Q: What does r2SCAN meta-GGA give for a BaMg5Sn2(130) slab in Immm?
A: The workfunction is 3.44 eV.